DFT results

[rev-vdW-DF2] adsorbed Ru(CH₃CH(CH₂)CH₃)Cl(CO)₃ on the aluminum-terminated (100) surface of RuAl: Ru-Cl bond length within the adsorbate = 2.62 Å